## amorphous oxide of In and Zn in the atomic ratio 2:1, O atom (bonded to 2 In and 2 Zn; 3.93 Å from the defect) at an O vacancy holding one H (charge +1; as H on metal; the missing O was bonded to 3 In and 1 Zn; nearest metals In at 2.1 Å, Zn at 2.4 Å, In at 2.6 Å, In at 2.7 Å and In at 3.0 Å)
r²SCAN results
remark: such values missed their lab check; a learned potential made the glass; includes a lasting rearrangement of the glass
electric quadrupole coupling constant C_Q of the O-17 nucleus: -4.00 MHz
EFG asymmetry parameter η: 0.21

## trisilylamine adsorbed on bare hexagonal La2O3(0001), coverage 0.83 per nm², intact
ωB97M-V//r2SCAN+rVV10 results
remark: not checked against measurements
E_ad (negative values indicate attraction to the surface): -1.36 eV

## amorphous In-Zn oxide (In:Zn = 5:1), In atom (bonded to 6 O at 2.15 to 2.33 Å), defect-free, quenched sample 6
LAK on r2SCAN geometries results
remark: such values missed their lab check, which had only other elements; a learned potential made the glass
¹¹⁵In quadrupole coupling C_Q (eQV_zz/h): 90 MHz

## IrCl(CO)3 + Al(C2H5)3 → Ir(C2H5)(CO)3 + Al(C2H5)2Cl (gas-phase ligand exchange)
transition-state theory with Eckart tunneling on PW6B95-D3(BJ)//ωB97X-D3(BJ) results
remark: not checked against measurements; overstated, as the saddle lies below the reactants
log10(k_∞/cm³ molecule⁻¹ s⁻¹) at 100 °C: -11.5
log10(k_∞/cm³ molecule⁻¹ s⁻¹) at 200 °C: -12.6
log10(k_∞/cm³ molecule⁻¹ s⁻¹) at 300 °C: -13.3
log10(k_∞/cm³ molecule⁻¹ s⁻¹) at 400 °C: -13.7

## cubic CoSi in P2_13, random distribution of interstitial oxygen, 3.1 per 100 lattice sites, begun with parallel moments, atoms at rest, averaged over directions, two spin channels in parallel
LDA + Kubo-Greenwood on PBEsol geometries results
remark: not checked against measurements; spin mixing could raise it; unreliable and perhaps mostly an artifact, as the method gives even the perfect crystal a sizable resistivity; the host has few or slow carriers, so it may be off severalfold
residual resistivity ρ_0: 502 uOhm cm
specific residual resistivity of the defects ρ_0/c: 160 μΩ cm per % of sites

## monoclinic HfO2, Ti-on-Hf substitution neighboring a C-on-O substitution (Ti_Hf–C_O), charge -1, spin 1/2, on the O site with 4 Hf at a mean 2.20 Å, about C1 symmetry, nucleus: O with 3 Hf at 2.11 to 2.18 Å and 1 Ti at 2.31 Å, 2.55 Å from the atom with the most spin
PBEsol on HSE06 geometries results
remark: this charge is never the stable one
¹⁷O isotropic hyperfine coupling constant: -22.5 MHz
¹⁷O anisotropic HFCC A_aniso (A∥ = A_iso + 2A_aniso): -10.9 MHz
¹⁷O quadrupole coupling constant: -1.41 MHz
Voronoi atomic spin population ρ: 0.071 electrons

## the gas-phase dissociative ionization e⁻ + BMe2Ph → BMePh + CH3⁺ + 2 e⁻
r2SCAN-D4//ωB97X-D3(BJ) results
remark: not checked against measurements
thermochemical reaction threshold ΔE(0 K): 14.22 eV

## In2O3 (amorphous), H atom (of a hydroxyl; nearest O at 0.974 and 2.05 Å; its O has In at 2.19 Å (which has 5 O), In at 2.31 Å (6 O), In at 2.47 Å (5 O)) at interstitial H (charge +1; as a hydroxyl; nearest metals In at 2.6 Å, In at 2.7 Å, In at 3.1 Å, In at 3.3 Å and In at 3.4 Å)
r²SCAN results
remark: such values missed their lab check, which had only other elements; a learned potential made the glass; includes a lasting rearrangement of the glass
nuclear quadrupole coupling constant C_Q of ²H: 0.275 MHz
EFG asymmetry parameter η: 0.06

## amorphous oxide of In and Ga in the atomic ratio 1:2, In atom (neighbours O at 2.02, 2.07, 2.17, 2.18 and 2.24 Å; nearest metal Ga at 3.08 Å; 3.07 Å from the defect) at an O vacancy (charge +2; the missing O was bonded to 1 In and 2 Ga; nearest metals Ga at 2.4 Å, In at 2.5 Å, Ga at 2.5 Å, In at 3.1 Å and Ga at 3.6 Å)
LAK ΔSCF on r2SCAN geometries results
remark: not checked against measurements; a learned potential made the glass; includes a lasting rearrangement of the glass; without the cell's charged background, about 0.2 eV higher per unit of positive charge
In 3d core-level shift (CLS) from the mean In binding energy in the pristine film: 0.03 eV

## an NbOI2-type monolayer of NbOBr2, at +2% strain along the metal-oxygen chain axis with the other axis held, uniform polarization reversal at fixed lattice
GGA-PBEsol results
remark: not checked against measurements
polarisation switching barrier: 63.85 meV per 8-atom cell

## fluorinated (-111) facet of m-ZrO2 carrying 18.0 F per square nanometre, reaction ZrH3* + F* → Zr vacancy + ZrH3F(g) at a top Zr atom (originally bonded to 6 F; already out on the surface, 6.4 Å from its lattice site), in a rebuilt form of the surface, 1.33 nm² cell
ωB97M-V//r2SCAN+rVV10 results
remark: not checked against measurements; includes a rearrangement of the surface; the surface has many rebuilt forms, and lower ones may exist; the surface is metastable, as it has a lower form
ΔE_des of the etch product: 3.62 eV

## amorphous multicomponent oxide with In, Ga and Zn cations in a mole ratio of 1:1:2, H atom (neighbours Ga at 1.52 Å (which has 3 O), Zn at 2.08 Å (4 O); nearest O at 2.22 and 2.39 Å) at an O vacancy with one H 3.7 Å away (charge -1; as H on metal; the missing O was bonded to 2 Ga and 1 Zn; the metals nearest to the vacant site are Zn at 1.4 Å, In at 1.9 Å, Zn at 2.3 Å, Ga at 3.0 Å and Zn at 3.3 Å)
LAK on r2SCAN geometries results
remark: such values missed their lab check, which had only other elements; a learned potential made the glass; metals trap two of the electrons, and in HSE06 such forms are almost never as stable as charge +1
nuclear quadrupole coupling constant C_Q of ²H: 0.091 MHz
EFG asymmetry parameter η: 0.20

## cubic Nb3Al in Pm-3n, added Nb atom, having taken the site of one Al, which it pushed off
RPBE + defect scattering theory results
remark: not checked against measurements; the lattice has imaginary phonons in one or more functionals; may not be converged with the cell's size; less reliable, as a host atom has left its site; may depend on the cell's size
Δρ_0/c in the dilute limit: 70.6 μΩ cm per at.%

## α-Al2O3 in R-3c, interstitial Ta, net spin 0 μB at charge +3 and 1 μB at charge +2, in a metastable form at charge +2
HSE results
remark: one charge is never the lowest (negative U); it has rearranged away from the named sites; such values missed their lab check
relaxation energy in charge state +3, from the equilibrium geometry of charge state +2: 1.17 eV
Huang–Rhys factor on the q = +3 potential energy surface, starting from the q = +2 structure: 18
effective harmonic phonon energy of the q = +3 potential energy curve in the +3/+2 configuration coordinate diagram: 55 meV
relaxation energy in charge state +2, from the equilibrium geometry of charge state +3: 1.13 eV
Huang–Rhys factor on the q = +2 potential energy surface, starting from the q = +3 structure: 17
effective harmonic phonon energy of the q = +2 potential energy curve in the +3/+2 configuration coordinate diagram: 54 meV

## OH-terminated SiO2(101) (α-cristobalite, single silanols, 4.9 OH nm⁻²), etch step (*CH2)SiF3 + HF(g) + H2O(g) → *CH3 + H2O(g) + SiF4(g) (HF breaking the last Si-C back bond, with H2O as the proton's relay), 1.63 nm² cell
transition-state theory on HSE06-D3(BJ)//r2SCAN+rVV10 with a CCSD(T) cluster correction results
remark: r2SCAN+rVV10 missed its lab check on barriers
log10 k (k in s⁻¹, reaction from the adsorbed state, 25 °C): -20.7
log10 k (k in s⁻¹, reaction from the adsorbed state, 250 °C): -6.4
log10 k (k in s⁻¹, reaction from the adsorbed state, 600 °C): 1.2

## combined attack of HF and H3O⁺ on a Ge(OGeH3)2(OH)-OGeH3 cluster representing GeO2 with Ge–O bond rupture in aqueous medium, 3 further explicit waters, etchant at 1 mol/L, its parts already together, associative path
r2SCAN-D4/SMD//B3LYP-D4 results
remark: this method missed its lab check
Gibbs energy of activation at 25 °C taken as the largest increase from the reactants or any preceding minimum: 30.9 kJ mol⁻¹
log₁₀(k_TST/s⁻¹) per bond (25 °C, [preassociated etchant] = 1 M): 7.4

## bare Cu(100), ordered monolayer of the thiol C7H8S (R-SH → RS* + ½ H2, R = benzyl)
r2SCAN+rVV10 on rev-vdW-DF2 geometries results
remark: this kind of calculation missed its lab check; without the metal adatoms that real thiolates bind
most favourable monolayer density in terms of energy per molecule (of 3.94, 4.51 and 5.26): 3.94 molecules/nm²

## clean Si(100) (p(2×2), buckled dimers), one impact of a neutral 25 eV Ne atom, incident along the normal, aimed at a point 0.1 Å from the highest Si atom, on a line that passes 0.10 Å from Si at the top and 1.82 Å from Si 1.4 Å below the top, slab at 0 K, depths below the host's highest atom, negative above it
r2SCAN molecular dynamics results
remark: one trajectory, not a mean
potential energy gain after 0.8 fs: 0.05 eV
potential energy gain after 5.1 fs: 0.30 eV
potential energy gain after 9.3 fs: 1.65 eV
potential energy gain after 13.8 fs: 6.59 eV
potential energy gain after 17.1 fs: 13.98 eV
potential energy gain after 29.6 fs: 2.58 eV

## outward diffusion of O at the Si-terminated C49-TiSi2(021) surface, axes a < c < b, 1.2 O atoms/nm², from its most stable site up to 2.37 Å deep to that on the surface
rev-vdW-DF2 + harmonic transition-state theory results
remark: not checked against measurements; the real surface would probably be partly covered by its own adatoms; metastable, as a structure with a displaced host atom lies lower; the saddle leads to a state with a displaced host atom
log₁₀(k/s⁻¹) at 200 °C: 8.0
log₁₀(k/s⁻¹) at 300 °C: 8.8
log₁₀(k/s⁻¹) at 400 °C: 9.4

## neutral complex [Zr(P2O7)(H2O)6] in water, square antiprismatic, singlet, ligand bound by 2 phosphoryl O; ligand, in any protonation state: pyrophosphate
ωB97M-V/SMD//B3LYP-D4 with no outer waters results
HOMO energy level (E_HOMO): -10.013 eV
LUMO level (possibly a diffuse orbital): 0.459 eV
ΔE_solv (continuum model): -635.0 kJ mol⁻¹
electric dipole moment: 46.63 D

## bulk FeCl2 crystal in C2/m, etch reaction FeCl2(s) + 2 CH4(g) → Fe(CH3)2(g) + 2 HCl(g)
r2SCAN+rVV10 results
ΔE_rxn per atom removed (overall reaction): 6.42 eV

## amorphous multicomponent oxide with In, Ga and Zn cations in a mole ratio of 1:4:1, O atom (bonded to 2 In, 1 Ga and 1 Zn; 3.59 Å from the defect) at interstitial H (charge -1; as a hydroxyl; nearest metals Zn at 2.4 Å, Ga at 2.5 Å, In at 2.6 Å, Zn at 2.7 Å and Zn at 2.7 Å)
HSE06 on r2SCAN geometries results
remark: such values missed their lab check; a learned potential made the glass; it may ionize in a larger cell; metals trap two of the electrons, and in HSE06 such forms are almost never as stable as charge +1
electric quadrupole coupling constant C_Q of the O-17 nucleus: 2.74 MHz

## the reaction IrCp(CO)2* → Ir(CO)2* + (Cp)* on Ir(211) precovered with 7.7 CO per nm², 1.82 nm² cell
harmonic transition-state theory on optB88-vdW//rev-vdW-DF2 results
remark: the same calculation in rev-vdW-DF2 missed its lab check on clean surfaces' barriers; the saddle has no imaginary mode on a rigid slab; may be too fast, as any rise to the separated fragments isn't counted
log10 of the reactive sticking coefficient at 300 °C, neglecting site blocking by the layer: 0.0

## B_1 on clean NiAl(110)
transition-state theory on r2SCAN+rVV10 results
remark: this method missed its lab check on barriers
k_hop per path along the easiest direction (T = 25 °C): 2.4e-13 s⁻¹
k_hop per path along the easiest direction (T = 100 °C): 3.6e-08 s⁻¹
k_hop per path along the easiest direction (T = 250 °C): 0.029 s⁻¹
k_hop per path along the easiest direction (T = 400 °C): 55 s⁻¹

## tetragonal P4mm PbTiO3 (001) grown on a SrO-terminated SrRuO3(001) bottom electrode and capped with a Pd(001) top electrode, in short circuit, 17 cation planes thick, ending in TiO2, cubic perovskite SrRuO3 and fcc Pd strained to fit the film, abrupt single-domain model, polarized away from the top interface
HSE06 band edges on the r2SCAN+rVV10 line-up results
remark: this method missed its lab check; carriers spilled into the film in r2SCAN+rVV10, so barriers and fields reflect a pinned band edge, not the interface
electron Schottky barrier height with polarization pointing away from the interface: 1.43 eV
φ_Bn at the interface where P points from the film into the electrode: 0.11 eV
p-type SBH (polarization away from the interface): 1.45 eV
p-type SBH (polarization into the interface): 2.77 eV

## CCCHCHO* + O* → CCCHCO* + OH* on Rh(100)
r2SCAN+rVV10//rev-vdW-DF2 results
remark: the same calculation in rev-vdW-DF2 missed its lab check
E_TS − E_IS, with the reactants adsorbed separately as the initial state: 1.59 eV

## MgO in Fm-3m, Li on Mg's site next to Ti on Mg's site, charge +1
r²SCAN results
remark: such values missed their lab check
O 1s initial-state CLS (binding-energy scale, perfect-crystal reference) of one atom at a distance of 1.4 Å from the defect centre: 1.38 eV
O 1s initial-state CLS (binding-energy scale, perfect-crystal reference) of one atom at a distance of 1.5 Å from the defect centre: 1.38 eV
initial-state chemical shift of the O 1s binding energy with respect to the defect-free host, averaged over 2 atoms located 2.5 Å from the center of the defect: 1.44 eV
initial-state chemical shift of the O 1s binding energy with respect to the defect-free host, averaged over 2 atoms located 2.6 Å from the center of the defect: -0.03 eV
oxygen 1s initial-state chemical shift in binding energy, referenced to the perfect lattice and averaged over the 2 atoms in the lower-valued of 2 distinct sets lying 3.3 Å from the centre of the defect: -0.07 eV
initial-state ΔE_B(O 1s) w.r.t. perfect crystal (avg. of 2 atoms at r = 3.3 Å from defect center, higher-valued of 2 site types at this r): 1.21 eV

## gaseous GeCl2(py), name: dichloro(pyridine)germanium
G0W0@ωB97X-D3(BJ)//ωB97X-D3(BJ) results
E_B of occupied level 1 (numbered from the HOMO, degenerate levels grouped): 8.9 eV
E_B of occupied level 2 (numbered from the HOMO, degenerate levels grouped): 10.3 eV
E_B of occupied level 3 (numbered from the HOMO, degenerate levels grouped): 10.5 eV
E_B of occupied level 4 (numbered from the HOMO, degenerate levels grouped): 10.8 eV
E_B of occupied level 5 (numbered from the HOMO, degenerate levels grouped): 10.9 eV
E_B of occupied level 6 (numbered from the HOMO, degenerate levels grouped): 11.4 eV

## AlN, As-on-Al substitution (As_Al), charge -1, 1 unpaired electron, no free-carrier scattering, 1e20 defects/cm³, averaged over directions
HSE06 (partly with r2SCAN force constants) + T-matrix and Boltzmann transport results
remark: the same calculation in r2SCAN missed its lab check on dopants that give free carriers; the defect's scattering is probably a little low; leaves out scattering by the defect's spin or reorientation; from a small supercell, whose images affect the defect strongly
reduction in lattice thermal conductivity at 300 K: 69 %
excess thermal resistivity at 300 K: 6.6 m K/kW

## fluorinated anatase TiO2(101) with an F coverage of 10.3 nm⁻², reaction Ti* + 4 F* + SiI4(g) → Ti vacancy + TiF3I(g) + SiFI3(g) at a top Ti atom (originally bonded to 4 O and 2 F), 1.16 nm² cell
ωB97M-V//r2SCAN+rVV10 results
remark: r2SCAN+rVV10 missed its lab check on which materials etch
ΔE_rxn per atom removed (overall reaction): 3.40 eV

## 4H-SiC, Be-on-C substitution (Be_C), 4H polytype, charge -2, on the C site with 4 Si at 1.89 Å
r²SCAN results
remark: such values missed their lab check; metastable, as the same atoms form a lower defect
initial-state chemical shift of the C 1s binding energy with respect to the defect-free host, averaged over 9 atoms located 3.1 Å from the center of the defect: -0.91 eV
C 1s initial-state CLS (binding-energy scale, perfect-crystal reference) of one atom at a distance of 3.2 Å from the defect centre: -0.89 eV

## reaction Al(CH3CH(CH2)CH3)2* → Al(CH3CH(CH2)CH3)* + CH3CH(CH2)CH3* on Al/Cu-terminated η2-CuAl(001) (axes b < c < a)
r2SCAN+rVV10//rev-vdW-DF2 results
remark: the same calculation in rev-vdW-DF2 missed its lab check
E_a from the adsorbed reactant: 0.38 eV